[PBEsol on HSE06 geometries] alpha-quartz silicon dioxide, Al at the Si position adjacent to Na at an interstitial site, charge +1, spin 1/2, about C1 symmetry, nucleus: O with 2 Si at 1.61 to 1.62 Å, 4.97 Å from the atom with the most spin (remark: HSE06, which gave the structure, may spread the hole too far): ¹⁷O hyperfine coupling (Axx + Ayy + Azz)/3 = -4.47 MHz, uniaxial hyperfine constant b of the oxygen-17 nucleus (A∥ = a + 2b) = -4.20 MHz, quadrupolar coupling constant χ of oxygen-17 = -4.96 MHz, spin-up minus spin-down electron count in the atom's Voronoi cell = 0.026 electrons
[r2SCAN on HSE06 geometries] antiferrodistortive strontium titanium oxide, Co at the Ti position, charge 0, spin 1/2, about C1 symmetry, nucleus: O with 1 Co at 1.82 Å, 1 Ti at 2.16 Å and 4 Sr at 2.67 to 2.74 Å, 1.82 Å from the atom with the most spin (remark: some of the distortion may be the host's own; in a test radical the isotropic part was over 25% off the all-electron value): ¹⁷O hyperfine coupling (Axx + Ayy + Azz)/3 = -11.6 MHz, uniaxial hyperfine constant b of the oxygen-17 nucleus (A∥ = a + 2b) = -17.6 MHz